Calculated properties

La13Sc11O36 [P-1, #2] | hybrid DFT (HSE06) | calculated E_gap 5.7 eV
SrCo2SiP [I4mm] | r2SCAN+rVV10 | average volume per atom 16 Å^3/atom
Y3P2Se [Immm, #71] | DFT (PBEsol) | square-wire resistivity ρ (w = 8 nm, T = 300 K) 28.6 μΩ cm
MgAl2Se4 spinel | r2SCAN+rVV10 | calculated density 4.24 g/cm³ | decomposition energy ΔE_d (compound minus competing phases) 33 meV per atom | crystal binding energy relative to isolated atoms 3.99 eV per atom